Task: estimate the PBEsol+U+V result for ilmenite-type manganese metastannate (element: Mn).
Answer: mean linear-response U 6.55 eV, linear-response inter-site V averaged over the ligands 0.79 eV and d character of the VBM (PBEsol+U+V) 23 %